orthorhombic CaIr2In3 (Cmcm, orthorhombic)
functional: r²SCAN
magnitude of e²qQ/h at the Ir site: 364 MHz
highest nuclear quadrupole resonance frequency of iridium: 183 MHz

trigonal BiAuSe (P3m1, trigonal)
functional: r2SCAN+rVV10
magnitude of e²qQ/h at the Au site: 29.2 MHz
highest nuclear quadrupole resonance frequency of gold: 14.6 MHz

tetragonal ScIrSi3 (I4mm, tetragonal)
functional: r²SCAN
magnitude of e²qQ/h at the Ir site: 172 MHz
highest nuclear quadrupole resonance frequency of iridium: 86.1 MHz

(NO2)OsF6 (Cmmm)
functional: r2SCAN+rVV10
magnitude of e²qQ/h at the N site: 0.374 MHz
highest nuclear quadrupole resonance frequency of nitrogen: 0.331 MHz

orthorhombic MgIr2In2 (Immm, orthorhombic)
functional: r²SCAN
magnitude of e²qQ/h at the Ir site: 545 MHz
highest nuclear quadrupole resonance frequency of iridium: 275 MHz

orthorhombic CrNi5Ir2 (Pbam, orthorhombic)
functional: r²SCAN
magnitude of e²qQ/h at the Ir site: 101 MHz
highest nuclear quadrupole resonance frequency of iridium: 56.7 MHz

LaAuIn6 (P4/mmm)
functional: r²SCAN
magnitude of e²qQ/h at the Au site: 77.6 MHz
highest nuclear quadrupole resonance frequency of gold: 38.8 MHz

tetragonal Ba2RuIrGe2 (P-4m2, tetragonal)
functional: r2SCAN+rVV10
magnitude of e²qQ/h at the Ru site: 36.8 MHz
highest nuclear quadrupole resonance frequency of ruthenium: 11.0 MHz
Ir-site Vzz: 16.3 ×10²¹ V/m²
quadrupole asymmetry parameter for iridium: 0.00
magnitude of e²qQ/h at the Ir site: 321 MHz
highest nuclear quadrupole resonance frequency of iridium: 161 MHz

tetragonal ZrIr4Zn2Ga (P4/mmm, tetragonal)
functional: r²SCAN
magnitude of e²qQ/h at the Ir site: 82.1 MHz
highest nuclear quadrupole resonance frequency of iridium: 42.5 MHz

tetragonal Gd2IrPb (P4/mmm, tetragonal)
functional: r²SCAN
magnitude of e²qQ/h at the Ir site: 96.3 MHz
highest nuclear quadrupole resonance frequency of iridium: 48.1 MHz

tetragonal SrAuZn2Ge (I4mm, tetragonal)
functional: r²SCAN
magnitude of e²qQ/h at the Au site: 170 MHz
highest nuclear quadrupole resonance frequency of gold: 85.2 MHz

monoclinic Ti8V2Ir (C2/m, monoclinic)
functional: r²SCAN
magnitude of e²qQ/h at the Ir site: 50.5 MHz
highest nuclear quadrupole resonance frequency of iridium: 25.3 MHz

Hg(NO3)I (Pnma)
functional: r2SCAN+rVV10
magnitude of e²qQ/h at the N site: 0.111 MHz
highest nuclear quadrupole resonance frequency of nitrogen: 0.091 MHz

La4Pd (I4/m)
functional: r²SCAN
magnitude of e²qQ/h at the Pd site: 56.8 MHz
highest nuclear quadrupole resonance frequency of palladium: 17.0 MHz

NiAuZn3 (P21/m)
functional: r²SCAN
magnitude of e²qQ/h at the Au site: 61.7 MHz
highest nuclear quadrupole resonance frequency of gold: 32.2 MHz

CaLaIrCu (Amm2)
functional: r²SCAN
magnitude of e²qQ/h at the La site: 4.97 MHz
highest nuclear quadrupole resonance frequency of lanthanum: 0.955 MHz
Ir-site Vzz: -32.3 ×10²¹ V/m²
quadrupole asymmetry parameter for iridium: 0.03
magnitude of e²qQ/h at the Ir site: 637 MHz
highest nuclear quadrupole resonance frequency of iridium: 319 MHz

Rb2HgTe2 (Ibam)
functional: r2SCAN+rVV10
magnitude of e²qQ/h at the Hg site: 25.7 MHz
highest nuclear quadrupole resonance frequency of mercury: 13.3 MHz

tetragonal Y2NiAuAl6 (P4mm, tetragonal)
functional: r²SCAN
magnitude of e²qQ/h at the Au site: 11.4 MHz
highest nuclear quadrupole resonance frequency of gold: 5.70 MHz

PdCu6Au (P-6m2)
functional: r²SCAN
magnitude of e²qQ/h at the Au site: 57.8 MHz
highest nuclear quadrupole resonance frequency of gold: 28.9 MHz

triclinic CuHg2NiF8 (P-1, triclinic)
functional: r2SCAN+U
magnitude of e²qQ/h at the Hg site: 62.2 MHz
highest nuclear quadrupole resonance frequency of mercury: 31.7 MHz

tetragonal SrAu2S2 (I4_1/amd, tetragonal)
functional: r2SCAN+rVV10
magnitude of e²qQ/h at the Au site: 640 MHz
highest nuclear quadrupole resonance frequency of gold: 326 MHz

rhombohedral ScAuAl4Ge2 (R-3m, rhombohedral)
functional: r²SCAN
magnitude of e²qQ/h at the Au site: 116 MHz
highest nuclear quadrupole resonance frequency of gold: 57.8 MHz

tetragonal SrOs2P2 (I4/mmm, tetragonal)
functional: r²SCAN
magnitude of e²qQ/h at the Os site: 485 MHz
highest nuclear quadrupole resonance frequency of osmium: 242 MHz

Ba7Au2In2 (Cmmm)
functional: r²SCAN
magnitude of e²qQ/h at the In site: 149 MHz
highest nuclear quadrupole resonance frequency of indium: 24.1 MHz